Computed values

- K5AgO2S (P4/mmm, tetragonal), Ag monovacancy (VAg): r2SCAN+rVV10 with HSE06 band edges ZPL for capture of a valence-band hole (initial charge state -1) 1.59 eV, Franck–Condon shift for hole capture at charge -1 0.56 eV, mean phonon energy ħω for hole capture at q = -1 29 meV, Huang–Rhys factor (lower bound) for hole capture in the -1 charge state 19.3, classical NMP hole-capture barrier (initial charge state -1) 0.46 eV, emission maximum assuming radiative hole capture by a center of charge -1 1.02 eV
- ternary skutterudite Rh2Ge3Se3, Se monovacancy (VSe), 18f lattice site located at 0.02, 0.19, 0.33: r2SCAN with HSE06 band edges number of unpaired electrons per defect of charge 0 0.00, number of unpaired electrons per defect of charge -1 1
- barium metatitanate (110) surface (C2221, orthorhombic), top layer BaO (out of Ba2Ti2O2), then 2 O, BaTi2O (out of Ba2Ti2O2) and 4 O: r²SCAN perpendicular relaxation of the outermost oxygen atoms away from the slab's central plane -0.07 Å, perpendicular relaxation of the outermost barium atoms away from the slab's central plane -0.18 Å
- orthorhombic disilicon dinitride oxide (Cmc21, orthorhombic), interstitial P diffusion, q=-1: HSE06 migration barrier height along [0 0 1] 1.38 eV
- Li3TlTiS4 (lithium thallium titanium sulfide) (P-43m, cubic), F incorporated on the S sublattice (FS): r2SCAN+rVV10 with HSE06 band edges number of unpaired electrons per defect of charge +1 0.00, number of unpaired electrons per defect of charge 0 1, number of unpaired electrons per defect of charge -1 0.00
- YPtZn intermetallic (Pnma, orthorhombic), (001) surface, top layer Zn, then Pt: r²SCAN perpendicular relaxation of the outermost zinc atoms away from the slab's central plane -0.07 Å
- C20H10F2N2O2 (P-1, triclinic), S incorporated on the F sublattice (SF): r2SCAN+rVV10 with HSE06 band edges (0/−) defect level above the top of the valence band 2.04 eV, (0/−) defect level below the bottom of the conduction band 1.71 eV
- alpha-beryllium monoxide, Cu incorporated on the Be sublattice (CuBe): r2SCAN with HSE06 band edges number of unpaired electrons per defect of charge +2 1, number of unpaired electrons per defect of charge +1 2, number of unpaired electrons per defect of charge 0 1, number of unpaired electrons per defect of charge -1 0.00, number of unpaired electrons per defect of charge -3 0.00